compound, space group, system, method, remark, result
amorphous InGaZnO4 with a low mass density of 5.53 g cm⁻³, -, "Ga atom (bonded to 4 O; to 5 O without the defect; 2.09 Å from the defect) at an O vacancy (charge +2; the missing O was bonded to 3 In and 1 Ga; nearest metals Ga at 2.1 Å, In at 2.4 Å, In at 2.4 Å, In at 2.6 Å and In at 3.1 Å)", HSE06 on r²SCAN geometries, such values missed their lab check; a learned potential made the glass, ⁷¹Ga quadrupole coupling constant (C_Q) 14.9 MHz
lone copper adatom on suspended monolayer 1H-MoTe2 with a molybdenum monovacancy, -, -, RPBE on r²SCAN+rVV10 geometries, the same calculation in r2SCAN+rVV10 missed its lab check, "binding energy at the most stable site, relative to the free atom (positive = bound) 3.45 eV; relative energy of the deepest site (zero: adatom on pristine sheet) -2.69 eV"
Mo at the (11-22)[1-100] symmetric tilt grain boundary in hcp Ru, -, "substituting for Ru, 1.06 solute atoms per nm²", LAK + Landauer transport, the same calculation in r2SCAN missed its lab check on pure metals' clean boundaries; may not be converged, added area-specific resistance vs. the undoped boundary 0.034 fΩ m²; RA product 0.427 fΩ m²; mean electron reflectivity 41.9 %; Landauer conductance per unit cross-sectional area 0.9799 ×10¹⁵ S/m²
gas-phase reaction BCl2(dmp) → BCl2 + dmp, -, dmp: 3-dimethylaminopropyl, ωB97M-V//PBE0-D3(BJ), not checked against measurements, bond dissociation enthalpy (BDE) at 298 K 539.6 kJ mol⁻¹; Gibbs free energy change of the reaction at 298 K and 1 bar 470 kJ mol⁻¹; Gibbs free energy change of the reaction at 500 K and 1 bar 423 kJ mol⁻¹; Gibbs free energy change of the reaction at 700 K and 1 bar 377 kJ mol⁻¹
freestanding (001)-oriented monoclinic ZrO2 (P21/c) thin film with a thickness of 8 cation layers, -, "2 O removed per 27 Å² of each surface, with 2 F added in place of each", one-shot HSE06 on r²SCAN+rVV10 orbitals and geometries, not checked against measurements, "specific surface energy (mean of both faces, relative to the crystal and free HF and H2O at 0 K) -0.97 J/m2; energy measured from bulk monoclinic (P21/c) and reservoirs of free HF and H2O at 0 K -203.2 meV per cation; substitution energy per O replaced with 2 F, relative to the clean slab, with HF as reactant and H2O as by-product (negative if exothermic) -2.052 eV; ionisation energy change ΔIE from the bare film (bulk band-edge reference, two-face average) 1.74 eV"
cubic MgSr, Pm-3m, structure optimized with r2SCAN, HSE06 + Boltzmann transport with a constant mean free path, the same calculation in r2SCAN missed its lab check, "ordinary Hall effect (OHE) coefficient at 295 K (weak field, negative for electrons) 1.05 ×10⁻¹⁰ m³/C"
"amorphous mixed oxide of indium, gallium and zinc in the atomic proportions 5:1:3", -, "O atom (bonded to 4 In; 2.92 Å from the defect) at interstitial H (charge +1; as a hydroxyl; nearest metals Zn at 2.4 Å, In at 2.6 Å, Ga at 2.6 Å, In at 2.8 Å and In at 3.1 Å)", DFT (r2SCAN), "not checked against measurements; a learned potential made the glass; without the cell's charged background, about 0.2 eV higher per unit of positive charge; with the core hole its sign may differ", O 1s BE shift (initial state only) vs. mean O BE of the defect-free film 0.37 eV; initial-state chemical shift of the O 1s XPS binding energy from the same atom's defect-free value 0.12 eV
cubic Ni3Si (trinickel silicide), Pm-3m, "H in an interstitial position, H2 partial pressure of 1 bar, provided no compound precipitates", r²SCAN+rVV10 on rescaled r²SCAN geometries, not checked against measurements, log10 of the hydrogen solubility (atoms per host atom) at 100 °C -2.0; log10 of the hydrogen solubility (atoms per host atom) at 400 °C -3.0; log10 of the hydrogen solubility (atoms per host atom) at 800 °C -3.4
tetragonal AuSrSi3, I4mm, structure optimized with r2SCAN, r²SCAN + spin-orbit coupling, -, ballistic conductance per unit area across the (001) plane 0.171 ×10¹⁵ S/m²; ballistic conductance per unit area across the (100) plane 0.449 ×10¹⁵ S/m²; ballistic conductance per unit area across the (110) plane 0.461 ×10¹⁵ S/m²; ballistic conductance per unit area across the (101) plane 0.422 ×10¹⁵ S/m²; ballistic conductance per unit area across the (111) plane 0.445 ×10¹⁵ S/m²
splitting of Ru(C2H4)F4* into RuF4* and C2H4* on the RuAl(100) surface with aluminum as the outermost layer, -, -, RPBE//rev-vdW-DF2, "only an estimate, as no saddle converged", transition-state energy relative to the adsorbed reactant 0.79 eV
gas-phase dissociation MoCl(PMe3)2⁺ → Mo(PMe3)2⁺ + Cl, -, -, ωB97M-V//ωB97X-D3(BJ), not checked against measurements, 0 K dissociation energy 3.77 eV
bare TiN(100), -, "TiCl4 adsorbed, 1.16 nm² cell, gas at 10 Pa", transition-state theory on optB88-vdW//r²SCAN+rVV10, not checked against measurements, "log10 of the equilibrium fractional coverage by the intact molecule at 250 °C, ignoring reactions 0.0"
an isolated pair of neutral Hf atoms, -, "lowest electronic state found, head-on collision, by centre-of-mass energy", scalar-relativistic ωB97M-V, "not checked against measurements; lacks spin-orbit coupling, which matters here", turning-point distance for a collision energy of 1 eV 1.951 Å; turning-point distance for a collision energy of 3 eV 1.854 Å; turning-point distance for a collision energy of 10 eV 1.664 Å; turning-point distance for a collision energy of 30 eV 1.448 Å; turning-point distance for a collision energy of 100 eV 1.194 Å
the gas-phase dissociative ionization e⁻ + Al(MeCp)Me → Al(MeCp)⁺ + CH3 + 2 e⁻, -, -, B2GP-PLYP-D3(BJ)//ωB97X-D3(BJ), not checked against measurements, thermochemical reaction threshold ΔE(0 K) 8.43 eV
TiN(001)/m-HfO2(010)/TiN(001) stack with 3.7 extra O atoms per nm², -, Ti atom (bonded to 5 N at 2.00 to 2.19 Å and 1 F at 2.21 Å; bonded to the added F; in the electrode's outer plane) at F on O's site (2.0 Å into the monoclinic HfO2(010) from the electrode's outer plane) in a stack, r²SCAN ΔSCF, atoms' shifts narrowly missed their lab check; one small model of the interface, "Ti 2p3/2 CEBE (zero at E_F, scale calibrated to one measured line) 455.31 eV; shift in the titanium 2p binding energy from its average in the interior of the electrode in the structure without the defect 0.34 eV"
amorphous Al2O3 with 7.2 OH per nm², -, "reaction OH* + Hacac → acac* + H2O (Hacac = acetylacetone (enol)), 1.11 nm² cell, gas at 10 Pa", transition-state theory on HSE06-D3(BJ)//r²SCAN+rVV10, not checked against measurements; one patch of a glass that a learned potential made; other bonds change too; the slab has a lower form, Arrhenius activation energy for desorption of the gaseous product at 250 °C 0.65 eV; log10 of the desorption rate constant of the gaseous product in s⁻¹ at 250 °C 10.3
La-substituted wurtzite Zn0.67Mg0.33O (cation-site fraction 8.33%) with compensating cation vacancies (cation-site fraction 4.17%), -, "σ = 0, single SQS configuration, Zn26Mg16La4O48", r²SCAN+rVV10, not checked against measurements, open-circuit longitudinal sound velocity along the c axis 6.22 km s⁻¹
the gas-phase reaction Al(Me-amd)(CH3)2 → AlH(CH3)2 + CH3NC(CH3)NCH2, -, "Me-amd: N,N'-dimethylacetamidinate", rev-vdW-DF2//ωB97M-V, "the same calculation in ωB97M-V missed its lab check on main-group barriers; the saddle lies below the separated products; a bond opens before this saddle, over an unknown barrier", activation enthalpy at 298 K (one step) 178.2 kJ mol⁻¹
an adatom of H on free-standing monolayer GaSe, -, -, rev-vdW-DF2, -, equilibrium charge state at midgap 1 e
orthorhombic Ga3Hf2, Fdd2, "DFT-r2SCAN optimised structure, c_0 < a_0 < b_0", r²SCAN + Boltzmann transport with a constant relaxation time, this method missed its lab check on Hall coefficients for a constant mean free path, "weak-field ordinary Hall coefficient at 295 K with the magnetic field along the a axis 2.40 ×10⁻¹⁰ m³/C; low-field ordinary Hall constant at 295 K for a field applied along the b direction (positive if hole-like) 0.679 ×10⁻¹⁰ m³/C; weak-field ordinary Hall constant at 295 K for a c-axis field (positive if hole-like) 6.14 ×10⁻¹⁰ m³/C; orientation-averaged normal Hall coefficient at 295 K (low field, negative for n-type conduction) 3.07 ×10⁻¹⁰ m³/C"
quartz (silica), P3_221, "complex of a Mg atom occupying a Si lattice site and a P atom occupying a Si lattice site, charge -1, atom: O with 1 P at 1.47 Å and 1 Mg at 1.97 Å, 1.5 Å from the defect", PBEsol ΔSCF on r²SCAN geometries, such values missed their lab check, O 1s XPS chemical shift relative to the defect-free host -1.15 eV
CH3CHC adsorbed on Si-terminated NiSi2(111), -, -, r²SCAN+rVV10//rev-vdW-DF2, the same calculation in rev-vdW-DF2 missed its lab check, formation energy relative to CH4(g) and H2(g) 3.70 eV
Ir(111)-(2×2) with 0.25 ML of O in fcc sites, -, "surface Ir atom (bonded to O and 9 Ir, and to O of the adsorbate; 1.2 Å below the adsorbate-free surface's top heavy atom; one of 4 alike) beside reacted O3 (split into O2 (on Ir) and O (on Ir)), at a coverage of 0.98/nm²", RPBE ΔSCF on r²SCAN+rVV10 geometries, other products may be lower, iridium 4f7/2 electron binding energy below the Fermi level after calibration against a single experimental peak 61.00 eV; Ir 4f7/2 core-level shift with respect to the substrate line 0.19 eV
"amorphous mixed oxide of indium, gallium and zinc in the atomic proportions 2:3:1", -, "O atom (bonded to 1 In, 1 Ga and 1 Zn at 1.87 to 2.08 Å), undefected host, quenched structure no. 2", r²SCAN with semicore states, such values missed their lab check; a learned potential made the glass, oxygen-17 quadrupolar coupling C_Q 5.17 MHz
an O vacancy near the interface of HfO2 on Si(001), -, "0.3 Å into the amorphous HfO2 from interface 1, the upper (001) face of Si against HfO2, at a site bonded to 1 Hf + 2 Si, Fermi level at the VBM of Si, against O2 molecules", hybrid DFT (HSE06), one site in one model; the defect moves or rebonds away from this site; a nearby site is lower; not checked against measurements, formation energy for a defect charge of 0 4.76 eV
SiF4 adsorbed on Co/Si-terminated CoSi(100), -, -, rev-vdW-DF2, -, ΔZPE_ads 0.02 eV; Bader charge on the adsorbate (net) -0.06 e; ΔΦ (after minus before adsorption) at one adsorbate per 1.17 nm² -0.09 eV; highest-frequency harmonic mode of the adsorbate 985 cm^-1
"AlN(10-10), with one OH on each top Al and one H on each top N, after adsorbing 2.2 HCl per nm²", -, surface unit cell of 0.93 nm², r²SCAN+rVV10, "a rebuilt layer, which a real surface needn't reach; the starting surface has a lower form", mean net atomic charge (Bader) of added Cl with 1 Al neighbors -0.85 e; average Cl–Al distance for added Cl with 1 bonded Al neighbours 2.146 Å
ZnO in its bulk form, P63mc, etch reaction ZnO(s) + 2 HCl(g) + TMEDA(g) → ZnCl2(TMEDA)(g) + H2O(g) (TMEDA = tetramethylethylenediamine), rev-vdW-DF2//r²SCAN+rVV10, only r2SCAN+rVV10 has a lab check's verdict, "overall reaction energy, normalized per atom removed -1.81 eV"
a-Si3N4 with 4.3 NH2/nm² and 4.3 NH/nm², -, "reaction Mo(C6H6)2 → Mo(C6H6)* + C6H6 at a full inhibitor layer of acetylacetone (enol) (bound by Hacac + NH2* → C5H7O2* + NH3; 3.4 per nm²), less one molecule per cell,, 1.16 nm² supercell, gas pressure 10 Pa", transition-state theory on r²SCAN+rVV10, not checked against measurements; a structure isn't fully relaxed; an unconfirmed saddle; an upper limit; assumes that the by-product leaves freely; its edge-sharing tetrahedra may be unusually reactive; one patch of a glass that a learned potential made; the final products' energy is unknown; the slab has a lower form; with estimated vibrations, "log10 of the net rate per site in s⁻¹ at 150 °C, ignoring competing reactions -22.1; log10 of the net rate per site in s⁻¹ at 250 °C, ignoring competing reactions -17.9; log10 of the net rate per site in s⁻¹ at 350 °C, ignoring competing reactions -15.1"
wurtzite GaN, P63mc, "Sb on N's site, net spin 1 μB at charge +3 and 2 μB at charge +2", DD-r²SCAN, the spin is unsure; such values missed their lab check, energy released on relaxing charge state +3 from the equilibrium geometry of charge state +2 to its own 0.61 eV; energy released on relaxing charge state +2 from the equilibrium geometry of charge state +3 to its own 2.05 eV
hexagonal Hg2Ca, P6/mmm, structure optimized with r2SCAN, LAK + Boltzmann transport with a constant relaxation time, the same calculation in r2SCAN missed its lab check on Hall coefficients for a constant mean free path, "weak-field ordinary Hall coefficient at 295 K with the magnetic field along the a axis 1.11 ×10⁻¹⁰ m³/C; weak-field ordinary Hall constant at 295 K for a c-axis field (positive if hole-like) 15.5 ×10⁻¹⁰ m³/C; orientation-averaged normal Hall coefficient at 295 K (low field, negative for n-type conduction) 5.91 ×10⁻¹⁰ m³/C"
PO* on Al/Ni-terminated NiAl(110), -, -, optB88-vdW//rev-vdW-DF2, the same calculation in rev-vdW-DF2 missed its lab check, "formation energy referenced to gas-phase H2O, PH3 and H2 -1.07 eV"